PBE0-D3(BJ) run on gas-phase reaction InH(NMe2)2 → In(NMe2)2 + H finished: In-H bond length to the leaving ligand in the reactant = 1.708 Å, Wiberg-Mayer bond order to the leaving group (total) = 0.92, relaxed force constant of the bond that breaks = 198 N/m, q_Bader(LG), reactant (LG = leaving group) = -0.33 e, electronic dissociation energy to unrelaxed fragments = 306 kJ/mol